First-principles data

InGaZnO4 in a low-density amorphous state at 4.75 g/cm³, O atom (of a hydroxyl; neighbours Zn at 2.09 Å (which has 4 O), Zn at 2.11 Å (4 O), In at 2.26 Å (6 O); H at 0.975 Å; 0.98 Å from the defect) at interstitial H (charge +1; as a hydroxyl; nearest metals Zn at 2.4 Å, In at 2.5 Å, Zn at 2.6 Å, Ga at 3.3 Å and Ga at 3.7 Å), 1 eV broadening applied, energy calibrant: measured ZnO peak by r²SCAN with half a core hole (remark: not checked against measurements; a learned potential made the glass) -> peak cross-section of the O K-edge absorption (1st of 2 peaks) 1.39 Mb, peak cross-section of the O K-edge absorption (2nd of 2 peaks) 0.85 Mb